Calculated properties

formula & symmetry & case & theory & remark & result \\
\hline
CsAlCl4 & Pnma & (100) surface, 5.8 Å film & r2SCAN+rVV10 & - & E$_{vac}$ − E$_{CBM}$ 1.51 eV \\
β-Nb$_{2}$C & #162 & bismuth at the niobium position (Bi$_{\mathrm{Nb}}$), 1 out of 18 & DFT (r2SCAN) & - & density of states within about 0.4 eV of the Fermi energy 0.450 states/eV per atom \\
LaPdZn2Si & Imm2 & (100) surface, 8.5 Å film & hybrid DFT (HSE06) & doubtful: it includes the strain energy of another functional's geometry & surface energy γ 1.09 J/m² \\
Nb5Te4 & I4/m & Na substituting for Nb (12-fold site), 1 in 15 & DFT (r2SCAN) & - & density of states within about 0.4 eV of the Fermi energy 0.624 states/eV per atom \\
AuCu$_{2}$ & #141 & (0 0 1) slab, film thickness 11.5 Å & v2-sregTM & - & WF 4.85 eV \\
YRhPdZn & #216 & (1 1 0) slab, film thickness 11.4 Å & DFT (r2SCAN) & - & surface energy γ 1.18 J/m² \\
YTa$_{7}$Se$_{4}$ & #38 & middle pair & rev-vdW-DF2 & doubtful: it includes the strain energy of another functional's geometry & pair association energy (negative favors association) 0.067 eV \\
In$_{2}$GaAlTe$_{4}$ & #121 & lead at the indium position (Pb$_{\mathrm{In}}$), 1 out of 8 & hybrid DFT (HSE06) & - & calculated highest occupied to lowest unoccupied eigenvalue gap 0.000 eV \\